First-principles data

* amorphous InGaZnO4 of low density (5.24 g/cm³), In atom (bonded to 5 O; 3.81 Å from the defect) at interstitial H (charge -1; as H on metal; nearest metals Ga at 1.6 Å, In at 2.0 Å, Ga at 2.9 Å, Ga at 3.1 Å and Ga at 3.1 Å): LAK on r2SCAN geometries (remark: such values missed their lab check, which had only other elements; a learned potential made the glass; usually not the lowest form at this charge; the sign means little, as η is near 1) ¹¹⁵In NQCC (C_Q) 193 MHz
* amorphous 5:1:3 indium-gallium-zinc oxide, In atom (bonded to 5 O; to 6 O without the defect; 2.44 Å from the defect) at an O vacancy (charge +2; the missing O was bonded to 4 In; nearest metals In at 2.2 Å, In at 2.4 Å, In at 2.4 Å, In at 2.4 Å and Zn at 3.6 Å): DFT (r2SCAN) (remark: such values missed their lab check, which had only other elements; a learned potential made the glass) ¹¹⁵In NQCC (C_Q) -164 MHz, quadrupole asymmetry parameter η 0.67
* amorphous In-Ga-Zn oxide (In:Ga:Zn = 10:1:1), In atom (neighbours O at 2.02, 2.03 and 2.06 Å; H at 1.79 Å; nearest metal Ga at 3.37 Å; 1.79 Å from the defect) at an O vacancy holding one H (charge +1; as H on metal; the missing O was bonded to 3 In; nearest metals In at 1.8 Å, In at 2.2 Å, In at 2.3 Å, In at 3.2 Å and In at 3.6 Å): HSE06 on r2SCAN geometries (remark: such values missed their lab check, which had only other elements; a learned potential made the glass) ¹¹⁵In NQCC (C_Q) 68 MHz, quadrupole asymmetry parameter η 0.45
* amorphous In-Ga oxide (In:Ga = 3:1), In atom (bonded to 6 O at 2.07 to 2.49 Å), defect-free, quenched sample 2: LAK on r2SCAN geometries (remark: such values missed their lab check, which had only other elements; a learned potential made the glass) ¹¹⁵In NQCC (C_Q) -285 MHz
* amorphous 2:1:1 indium-gallium-zinc oxide, In atom (with a share of the trapped electrons; neighbours O at 2.04, 2.15, 2.28 and 2.29 Å; nearest metal In at 2.78 Å; 2.05 Å from the defect) at an O vacancy holding one H (charge -1; as H on metal; the missing O was bonded to 3 In and 1 Zn; nearest metals In at 2.0 Å, In at 2.1 Å, Zn at 2.3 Å, In at 2.5 Å and Zn at 3.3 Å): LAK on r2SCAN geometries (remark: such values missed their lab check, which had only other elements; a learned potential made the glass; it may ionize in a larger cell; metals trap two of the electrons, and in HSE06 such forms are almost never as stable as charge +1; includes a lasting rearrangement of the glass; the sign means little, as η is near 1) ¹¹⁵In NQCC (C_Q) -304 MHz, quadrupole asymmetry parameter η 0.97
* amorphous ternary oxide containing indium and gallium in a mole ratio of 1 to 1, In atom (bonded to 5 O; 3.23 Å from the defect) at interstitial H (charge -1; as a hydroxyl; nearest metals Ga at 2.4 Å, Ga at 2.4 Å, Ga at 2.6 Å, In at 2.9 Å and In at 3.1 Å): DFT (r2SCAN) (remark: such values missed their lab check, which had only other elements; a learned potential made the glass; it may ionize in a larger cell; metals trap two of the electrons, and in HSE06 such forms are almost never as stable as charge +1; includes a lasting rearrangement of the glass) ¹¹⁵In NQCC (C_Q) -251 MHz, quadrupole asymmetry parameter η 0.40
* amorphous In2O3, In atom (bonded to 6 O; 2.57 Å from the defect) at interstitial H (charge +1; as a hydroxyl; nearest metals In at 2.5 Å, In at 2.6 Å, In at 2.9 Å, In at 3.1 Å and In at 3.3 Å): LAK on r2SCAN geometries (remark: such values missed their lab check, which had only other elements; a learned potential made the glass; the structure isn't a minimum in HSE06) ¹¹⁵In NQCC (C_Q) -204 MHz
* amorphous 3:1:2 indium-gallium-zinc oxide, In atom (bonded to 5 O and 1 H; to 6 O without the defect; 2.31 Å from the defect) at an O vacancy holding one H (charge +1; as H on metal; the missing O was bonded to 4 In; nearest metals In at 2.1 Å, In at 2.3 Å, In at 2.3 Å, In at 2.5 Å and Ga at 3.5 Å): DFT (r2SCAN) (remark: such values missed their lab check, which had only other elements; a learned potential made the glass) ¹¹⁵In NQCC (C_Q) -168 MHz, quadrupole asymmetry parameter η 0.71
* amorphous In-Ga-Zn oxide (In:Ga:Zn = 5:1:6), In atom (neighbours O at 2.03, 2.07, 2.09 and 2.10 Å; nearest metal Zn at 3.23 Å; 2.64 Å from the defect) at interstitial H (charge +1; as a hydroxyl; nearest metals Zn at 2.5 Å, Zn at 2.6 Å, In at 2.6 Å, In at 2.6 Å and In at 2.8 Å): DFT (r2SCAN) (remark: such values missed their lab check, which had only other elements; a learned potential made the glass) ¹¹⁵In NQCC (C_Q) -142 MHz, quadrupole asymmetry parameter η 0.66
* amorphous In-Zn oxide (In:Zn = 1:1), In atom (bonded to 6 O; 3.39 Å from the defect) at an O vacancy (charge +2; the missing O was bonded to 1 In and 3 Zn; nearest metals Zn at 2.3 Å, Zn at 2.3 Å, Zn at 2.5 Å, In at 2.5 Å and Zn at 3.0 Å): DFT (r2SCAN) (remark: such values missed their lab check, which had only other elements; a learned potential made the glass) ¹¹⁵In NQCC (C_Q) 227 MHz, quadrupole asymmetry parameter η 0.82